Calculated properties

With r²SCAN+rVV10, we obtain for NbSeSBr2 (space group P-1) a mean Bader basin volume (Nb) of 12.8 Å³, a mean Bader basin volume (Se) of 27.3 Å³, a mean Bader basin volume (S) of 23.3 Å³ and a mean Bader basin volume (Br) of 31.6 Å³.